First-principles data

Compound & System & Method & Outward displacement from the bulk site (normal to the vicinal surface) [Å] & Mean change in its bond lengths from the bulk [%] \\
\hline
MoSi2 & step running along the [3-31] direction on the (110) facet, C11b structure, unreconstructed, one layer high, from the vicinal (3 2 -3) surface with terraces 5.6 Å wide, mean over the Si atoms with 9 neighbours within 3.13 Å & DFT (PBEsol) & 0.11 & 0.7 \\